Relaxed structures from a DFT study of P on C's site at the Si core of the 90° Shockley partial in SiC (F-43m)

They can include metastable forms and reference structures, such as a clean host or a free molecule. Learned potentials proposed many of the starting structures, and made any amorphous part.

The defect in the dipole's cell (C287PSi288, net moment 0.9 μB), relaxed in r2SCAN:
576
Lattice="15.0888 -15.1411 0.0158 16.9147 15.1411 -0.0209 0 0 12.3218" pbc="T T T"
Si 17.449 -12.274 0.014
C 12.052 -10.416 0.011
Si 13.833 -9.776 0.009
C 8.449 -7.898 0.026
C 13.822 -7.882 0.006
Si 15.606 -7.25 0.006
Si 10.245 -7.246 0.006
C 15.645 -5.363 0.005
C 20.925 -5.381 0.005
Si 22.697 -4.786 0.022
Si 6.594 -4.706 0.022
Si 12.101 -4.716 0.005
Si 17.432 -4.73 0.003
C 22.751 -2.902 0.024
C 27.839 -2.919 0.008
C 6.516 -2.804 0.047
C 12.222 -2.825 0.012
C 17.542 -2.844 0.001
Si 2.828 -2.191 0.033
Si 14.055 -2.195 0.008
C 2.596 -0.303 0.038
C 14.309 -0.312 0.006
Si 0.793 0.327 0.008
Si 6.051 0.392 0.037
C 16.286 2.214 -0.001
C 27.265 2.155 0.006
Si 18.086 2.842 -0.005
Si 29.038 2.829 -0.006
Si 12.832 2.898 0
C 18.157 4.735 0.001
C 23.55 4.677 0.03
C 12.869 4.764 0.005
Si 25.353 5.318 0.009
Si 14.632 5.376 0.003
Si 19.951 5.351 0.005
C 9.339 7.242 -0.003
C 14.635 7.254 0.006
C 19.966 7.253 0.002
Si 11.103 7.851 0.02
Si 16.398 7.885 0.001
Si 21.754 7.88 0.009
C 11.078 9.713 0.047
C 16.357 9.773 -0.004
C 21.727 9.788 -0.002
Si 12.823 10.353 0.006
Si 18.117 10.405 -0.005
C 18.004 12.296 -0.007
Si 14.461 12.907 -0.017
Si 10.927 0.499 0.137
Si 23.542 2.751 0.066
Si 24.519 -2.326 0.17
C 25.054 -0.502 0.606
Si 8.823 0.505 1.162
C 26.587 -0.496 1.317
C 9.411 -2.733 1.448
C 13.048 -12.935 1.547
C 14.735 -10.404 1.548
C 20.028 -10.361 1.531
Si 16.502 -9.766 1.548
C 11.131 -7.888 1.548
C 16.489 -7.882 1.545
C 21.774 -7.881 1.537
Si 12.931 -7.253 1.549
Si 18.259 -7.247 1.543
C 12.97 -5.354 1.549
C 18.291 -5.368 1.543
C 7.551 -5.3 1.548
Si 20.065 -4.751 1.545
Si 9.371 -4.663 1.51
Si 14.777 -4.727 1.546
C 20.151 -2.869 1.539
Si 16.705 -2.202 1.541
Si 11.352 -2.148 1.528
C 22.173 -0.383 1.49
C 16.946 -0.316 1.527
Si 18.767 0.312 1.498
Si 30.163 0.313 1.513
C 3.258 2.234 1.533
C 13.654 2.221 1.541
C 18.966 2.201 1.529
C 8.452 2.318 1.464
Si 15.433 2.85 1.54
Si 20.797 2.803 1.534
Si 4.979 2.915 1.52
Si 10.206 2.947 1.525
C 15.499 4.738 1.542
C 20.849 4.71 1.543
C 26.245 4.66 1.542
C 10.221 4.795 1.538
Si 6.696 5.405 1.507
Si 11.992 5.38 1.545
Si 17.278 5.367 1.541
C 17.291 7.26 1.541
C 22.668 7.251 1.55
Si 13.746 7.87 1.548
Si 19.07 7.889 1.541
C 13.709 9.747 1.549
C 19.037 9.789 1.536
Si 15.456 10.393 1.538
Si 20.814 10.431 1.538
C 15.358 12.279 1.526
Si 17.089 12.931 1.529
C 16.875 14.822 1.521
Si 14.807 -12.291 1.551
Si 11.13 -9.806 1.552
Si 23.544 -7.293 1.55
Si 7.546 -7.239 1.561
C 23.539 -5.447 1.559
Si 25.288 -4.84 1.625
C 3.815 -2.808 1.559
C 14.891 -2.837 1.551
Si 21.923 -2.272 1.553
Si 26.959 -2.332 1.555
Si 5.605 -2.14 1.598
C 5.333 -0.252 1.62
C 11.765 -0.296 1.59
Si 13.514 0.33 1.56
Si 3.47 0.351 1.567
Si 26.266 2.723 1.554
Si 22.655 5.324 1.568
C 11.988 7.242 1.557
C 25.259 -2.997 1.715
C 24.384 2.105 1.657
Si 23.918 0.23 1.869
C 9.096 -0.275 2.893
Si 8.608 -2.102 3.021
C 29.27 -0.338 3.011
Si 21.342 0.268 3.019
Si 27.395 0.262 2.964
Si 7.581 2.95 3.013
C 7.58 4.802 3.042
C 15.71 -12.924 3.089
Si 17.459 -12.28 3.092
C 12.049 -10.423 3.088
C 17.392 -10.399 3.087
Si 13.831 -9.78 3.087
Si 19.146 -9.753 3.081
C 8.444 -7.887 3.096
C 13.823 -7.888 3.086
C 19.129 -7.885 3.082
Si 15.607 -7.253 3.084
Si 20.893 -7.271 3.08
Si 10.239 -7.232 3.084
C 15.647 -5.366 3.084
C 20.902 -5.416 3.085
C 10.259 -5.303 3.071
Si 22.666 -4.845 3.092
Si 12.085 -4.704 3.086
Si 17.433 -4.732 3.082
Si 6.653 -4.641 3.094
C 22.674 -3.02 3.089
C 27.84 -2.906 3.103
C 12.171 -2.806 3.095
C 17.542 -2.847 3.08
C 6.646 -2.67 3.093
Si 2.851 -2.194 3.089
Si 14.037 -2.189 3.09
Si 19.328 -2.222 3.077
C 2.614 -0.303 3.087
C 14.308 -0.308 3.11
C 19.552 -0.334 3.056
Si 0.811 0.327 3.071
Si 16.114 0.324 3.085
Si 10.876 0.35 3.091
C 11.02 2.239 3.06
C 16.292 2.213 3.078
C 21.662 2.157 3.096
C 27.241 2.159 3.065
C 5.822 2.357 3.068
Si 18.092 2.841 3.073
Si 29.027 2.819 3.06
Si 12.797 2.855 3.076
C 12.849 4.736 3.084
C 18.163 4.736 3.078
C 23.548 4.68 3.129
Si 25.352 5.323 3.086
Si 9.344 5.4 3.073
Si 14.622 5.362 3.082
Si 19.958 5.356 3.082
C 14.629 7.244 3.085
C 9.337 7.252 3.082
C 19.977 7.265 3.08
Si 11.106 7.846 3.102
Si 16.395 7.88 3.081
Si 21.77 7.902 3.085
C 11.087 9.697 3.13
C 16.356 9.77 3.077
C 21.761 9.831 3.076
Si 12.821 10.355 3.095
Si 18.117 10.406 3.074
C 18.014 12.297 3.064
Si 14.452 12.915 3.056
Si 6.013 0.51 3.218
Si 23.532 2.754 3.186
Si 24.354 -2.35 3.267
C 23.845 -0.517 3.731
Si 8.111 0.514 4.25
C 22.307 -0.503 4.404
C 26.73 -0.384 4.549
C 8.441 2.322 4.549
C 13.033 -12.939 4.622
Si 14.801 -12.297 4.627
C 14.731 -10.408 4.628
C 20.027 -10.358 4.629
Si 11.148 -9.783 4.629
Si 16.499 -9.769 4.626
C 11.141 -7.876 4.621
C 16.486 -7.885 4.625
C 21.776 -7.879 4.621
Si 18.256 -7.251 4.623
Si 23.545 -7.283 4.637
Si 7.545 -7.24 4.635
Si 12.936 -7.248 4.623
C 12.975 -5.354 4.619
C 18.286 -5.374 4.624
C 23.541 -5.429 4.645
C 7.551 -5.304 4.632
Si 20.059 -4.764 4.623
Si 9.368 -4.665 4.622
Si 14.78 -4.728 4.622
C 20.137 -2.892 4.621
C 3.797 -2.828 4.62
C 14.898 -2.841 4.619
C 9.405 -2.734 4.62
Si 21.905 -2.329 4.612
Si 26.953 -2.275 4.633
Si 11.31 -2.151 4.649
Si 16.707 -2.202 4.618
Si 5.569 -2.142 4.598
C 16.949 -0.317 4.619
Si 3.409 0.342 4.644
Si 13.452 0.342 4.644
Si 18.748 0.316 4.602
Si 30.142 0.31 4.569
C 3.251 2.234 4.622
C 13.644 2.223 4.62
C 18.955 2.206 4.616
Si 15.431 2.847 4.617
Si 20.777 2.818 4.621
Si 26.336 2.801 4.636
Si 4.975 2.92 4.617
Si 10.201 2.903 4.597
C 15.497 4.736 4.621
C 20.842 4.72 4.627
C 26.28 4.705 4.619
C 10.217 4.767 4.609
Si 22.648 5.336 4.648
Si 6.698 5.404 4.593
Si 11.987 5.37 4.626
Si 17.278 5.364 4.619
C 11.986 7.235 4.638
C 17.29 7.256 4.62
C 22.665 7.258 4.63
Si 13.746 7.865 4.627
Si 19.068 7.884 4.619
C 13.712 9.739 4.628
C 19.033 9.781 4.613
Si 15.455 10.394 4.615
Si 20.808 10.421 4.61
C 15.357 12.284 4.6
Si 17.09 12.932 4.597
C 16.877 14.825 4.582
Si 25.297 -4.828 4.684
C 25.274 -2.977 4.74
C 5.157 -0.278 4.679
C 11.586 -0.268 4.691
C 24.556 2.138 4.741
Si 24.985 0.256 4.954
C 7.82 -0.276 5.972
Si 21.514 0.258 6.048
C 10.277 -5.331 6.147
C 6.517 -2.805 6.126
C 12.223 -2.825 6.147
Si 8.327 -2.124 6.086
C 19.64 -0.338 6.102
C 29.355 -0.34 6.126
Si 16.106 0.325 6.15
Si 27.561 0.261 6.082
C 21.692 2.156 6.137
C 5.875 2.272 6.141
Si 7.593 2.942 6.1
C 7.58 4.794 6.128
Si 9.346 5.39 6.147
C 18.004 12.296 6.139
Si 14.461 12.907 6.143
C 15.702 -12.923 6.169
Si 17.449 -12.275 6.169
C 12.052 -10.416 6.17
C 17.39 -10.392 6.167
Si 13.833 -9.776 6.169
Si 19.144 -9.738 6.163
C 8.449 -7.898 6.168
C 13.822 -7.883 6.167
C 19.134 -7.868 6.164
Si 15.606 -7.25 6.166
Si 20.904 -7.252 6.162
Si 10.245 -7.246 6.161
C 15.645 -5.363 6.165
C 20.925 -5.381 6.167
Si 22.697 -4.786 6.183
Si 6.595 -4.706 6.162
Si 12.101 -4.716 6.158
Si 17.432 -4.73 6.163
C 22.751 -2.902 6.185
C 27.839 -2.919 6.169
C 17.542 -2.844 6.161
Si 2.829 -2.192 6.15
Si 14.056 -2.195 6.156
Si 19.338 -2.219 6.152
C 2.596 -0.304 6.186
C 14.309 -0.312 6.16
Si 0.793 0.327 6.16
Si 6.046 0.39 6.163
C 16.287 2.214 6.158
C 27.265 2.155 6.166
C 11.079 2.348 6.152
Si 18.086 2.842 6.155
Si 23.542 2.751 6.225
Si 29.038 2.829 6.154
Si 12.835 2.9 6.16
C 18.157 4.735 6.161
C 23.55 4.677 6.188
C 12.87 4.765 6.166
Si 25.353 5.318 6.161
Si 14.633 5.377 6.163
Si 19.951 5.351 6.165
C 9.339 7.242 6.158
C 14.635 7.255 6.167
C 19.966 7.253 6.163
Si 11.103 7.851 6.18
Si 16.398 7.885 6.16
Si 21.754 7.879 6.166
C 11.079 9.713 6.208
C 16.357 9.773 6.157
C 21.728 9.788 6.155
Si 12.823 10.353 6.167
Si 18.117 10.405 6.151
Si 24.519 -2.326 6.332
Si 10.933 0.501 6.292
C 25.055 -0.502 6.767
Si 8.838 0.518 7.316
Si 5.471 -2.079 7.54
C 26.587 -0.496 7.478
C 9.473 -2.732 7.583
C 8.456 2.322 7.625
C 13.047 -12.935 7.707
Si 14.807 -12.291 7.71
C 14.734 -10.404 7.709
C 20.028 -10.366 7.692
Si 11.13 -9.806 7.712
Si 16.501 -9.765 7.707
C 11.13 -7.888 7.706
C 16.488 -7.882 7.706
C 21.774 -7.882 7.699
Si 7.554 -7.27 7.704
Si 12.931 -7.253 7.708
Si 23.544 -7.293 7.711
Si 18.259 -7.246 7.704
C 12.969 -5.352 7.707
C 18.291 -5.367 7.704
C 23.539 -5.447 7.72
C 7.563 -5.337 7.686
Si 20.065 -4.751 7.706
Si 9.388 -4.671 7.669
Si 14.777 -4.726 7.705
C 20.15 -2.869 7.7
C 3.77 -2.818 7.695
C 14.889 -2.836 7.706
Si 21.922 -2.272 7.714
Si 26.959 -2.332 7.716
Si 16.704 -2.201 7.7
Si 11.399 -2.145 7.667
C 22.173 -0.383 7.65
C 11.782 -0.289 7.745
C 16.946 -0.316 7.686
C 5.288 -0.221 7.743
Si 13.527 0.335 7.717
Si 18.767 0.311 7.658
Si 30.164 0.313 7.672
Si 3.446 0.367 7.715
C 3.249 2.243 7.692
C 13.659 2.225 7.701
C 18.966 2.2 7.689
Si 26.266 2.722 7.713
Si 20.796 2.8 7.694
Si 4.978 2.908 7.677
Si 15.437 2.852 7.7
Si 10.211 2.953 7.684
C 15.5 4.739 7.703
C 20.847 4.706 7.703
C 26.244 4.66 7.699
C 10.222 4.798 7.699
Si 22.654 5.316 7.727
Si 6.696 5.404 7.668
Si 11.994 5.382 7.705
Si 17.278 5.366 7.702
C 11.988 7.244 7.717
C 22.667 7.242 7.708
C 17.289 7.259 7.702
Si 13.747 7.872 7.708
Si 19.066 7.884 7.7
C 13.71 9.748 7.71
C 19.034 9.785 7.697
Si 15.457 10.394 7.697
Si 20.809 10.418 7.687
C 15.361 12.28 7.685
Si 17.093 12.932 7.683
C 16.879 14.823 7.679
Si 25.288 -4.84 7.786
C 24.384 2.104 7.817
C 25.26 -2.997 7.876
Si 23.918 0.229 8.03
C 9.161 -0.22 9.059
Si 27.396 0.262 9.124
C 15.708 -12.923 9.25
C 12.048 -10.423 9.249
C 17.39 -10.395 9.247
Si 13.831 -9.78 9.248
Si 19.146 -9.755 9.242
C 13.821 -7.886 9.247
C 19.129 -7.886 9.243
Si 15.606 -7.252 9.245
Si 20.893 -7.271 9.241
Si 10.241 -7.238 9.245
C 15.646 -5.364 9.245
C 20.901 -5.416 9.246
C 10.264 -5.306 9.232
Si 12.093 -4.704 9.247
Si 17.432 -4.731 9.243
C 17.539 -2.846 9.241
Si 2.841 -2.183 9.25
Si 19.327 -2.222 9.238
Si 8.893 -2.028 9.178
C 2.614 -0.295 9.25
C 19.55 -0.335 9.217
C 29.272 -0.337 9.172
Si 0.807 0.329 9.232
Si 16.118 0.324 9.246
Si 21.341 0.267 9.18
C 16.293 2.213 9.239
C 27.24 2.16 9.226
C 5.821 2.34 9.229
C 11.036 2.257 9.221
Si 18.092 2.838 9.234
Si 29.027 2.819 9.221
Si 7.58 2.947 9.173
Si 12.809 2.865 9.237
C 12.854 4.742 9.245
C 18.16 4.732 9.239
C 7.578 4.799 9.202
Si 19.954 5.346 9.243
Si 25.353 5.315 9.247
Si 9.343 5.399 9.234
Si 14.625 5.365 9.243
C 14.63 7.247 9.246
C 9.336 7.251 9.243
C 19.967 7.252 9.241
Si 16.395 7.881 9.242
Si 21.755 7.867 9.246
C 16.356 9.771 9.238
C 21.74 9.794 9.237
Si 18.117 10.405 9.235
C 18.013 12.297 9.225
Si 14.456 12.916 9.217
Si 17.453 -12.273 9.253
C 8.445 -7.896 9.257
Si 6.655 -4.863 9.255
Si 22.666 -4.846 9.253
C 22.674 -3.02 9.25
C 27.842 -2.906 9.264
C 12.185 -2.803 9.256
P 6.702 -2.621 9.261
Si 14.047 -2.187 9.251
C 14.314 -0.306 9.271
Si 10.924 0.382 9.254
C 21.661 2.155 9.257
Si 23.531 2.751 9.347
C 23.547 4.676 9.29
Si 11.106 7.846 9.263
C 11.088 9.697 9.29
Si 12.822 10.356 9.256
Si 24.353 -2.35 9.428
Si 6 0.487 9.372
C 23.845 -0.516 9.892
Si 8.115 0.506 10.41
C 22.306 -0.503 10.565
C 26.731 -0.383 10.709
Si 30.143 0.31 10.732
C 8.437 2.316 10.707
C 16.88 14.826 10.746
C 13.033 -12.938 10.784
Si 14.801 -12.296 10.789
C 14.731 -10.408 10.79
C 20.027 -10.363 10.79
Si 11.148 -9.784 10.791
Si 16.499 -9.768 10.788
C 11.14 -7.876 10.785
C 16.485 -7.884 10.787
C 21.776 -7.88 10.781
Si 7.554 -7.271 10.814
Si 18.256 -7.25 10.783
Si 23.545 -7.283 10.799
Si 12.936 -7.248 10.786
C 12.974 -5.352 10.783
C 18.286 -5.374 10.784
C 23.541 -5.43 10.806
C 7.564 -5.342 10.817
Si 20.058 -4.764 10.784
Si 25.297 -4.828 10.845
Si 9.386 -4.674 10.785
Si 14.78 -4.727 10.786
C 20.136 -2.892 10.782
C 3.753 -2.834 10.806
C 14.896 -2.84 10.786
C 9.464 -2.731 10.805
Si 21.904 -2.329 10.773
Si 26.954 -2.275 10.793
Si 16.706 -2.201 10.782
Si 11.355 -2.148 10.831
C 16.948 -0.317 10.783
Si 13.463 0.345 10.81
Si 18.747 0.315 10.765
Si 3.387 0.362 10.817
C 3.243 2.244 10.784
C 13.648 2.226 10.782
C 18.954 2.205 10.778
Si 15.434 2.848 10.779
Si 20.777 2.815 10.783
Si 26.336 2.801 10.799
Si 4.975 2.914 10.781
Si 10.2 2.903 10.759
C 15.498 4.737 10.783
C 20.841 4.716 10.789
C 26.279 4.705 10.784
C 10.216 4.767 10.77
Si 22.647 5.328 10.812
Si 6.698 5.402 10.754
Si 11.987 5.37 10.787
Si 17.277 5.362 10.781
C 11.986 7.235 10.799
C 22.664 7.248 10.793
C 17.288 7.255 10.781
Si 13.746 7.865 10.788
Si 19.065 7.88 10.782
C 13.712 9.74 10.789
C 19.031 9.778 10.775
Si 15.456 10.394 10.777
Si 20.804 10.41 10.784
C 15.36 12.285 10.763
Si 17.094 12.934 10.764
C 25.274 -2.977 10.901
C 11.606 -0.262 10.857
C 5.131 -0.237 10.876
C 24.556 2.138 10.903
Si 5.435 -2.073 10.983
Si 24.985 0.256 11.115
C 7.819 -0.281 12.119
Si 21.514 0.258 12.21
Si 27.561 0.261 12.243
C 15.702 -12.923 12.333
C 17.39 -10.392 12.33
Si 19.144 -9.738 12.323
C 19.135 -7.868 12.323
Si 20.904 -7.252 12.322
C 10.277 -5.331 12.315
Si 19.338 -2.219 12.314
Si 8.328 -2.127 12.264
C 19.64 -0.338 12.264
C 29.355 -0.34 12.288
Si 16.106 0.325 12.315
C 21.692 2.156 12.299
C 5.875 2.272 12.31
C 11.076 2.345 12.314
Si 7.593 2.941 12.263
C 7.58 4.793 12.288
Si 9.346 5.389 12.309
